Simulation summary

## Sc2C [P-3m1], Au substituting for Sc, 1 in 18
HSEsol results
near-Fermi-level density of states (DOS, window half-width ≈ 0.4 eV): 0.452 states/eV per atom